First-principles data

crystal & space group & case & functional & ionisation energy [eV] \\
\hline
Pt$_{3}$S$_{2}$Se$_{4}$(0 1 0) surface & Cm & 3.7 Å thick layer & DFT-LDA & 4.88 \\
ordered Ge$_{0.25}$Si$_{0.75}$(0 1 0) surface & Pmc2$_{1}$ & H-capped slab of thickness 20.1 Å & DFT (PBEsol) & 4.29 \\
BN & - & silicon dopant on a boron site (SiB) in a sheet, sublattice concentration 1/16 & r²SCAN+rVV10 & 4.82 \\
Hf$_{2}$Zr$_{2}$S$_{5}$Se$_{3}$ & - & two-dimensional crystal & DFT (r2SCAN) & 6.16 \\